DFT results

Calculations on a Ta_Hf center in HfRh3 in Pm-3m, no. 221 (site fraction 1/8) with r²SCAN yield an electronic density of states near the Fermi level (within about 0.4 eV) of 0.768 states/eV per atom.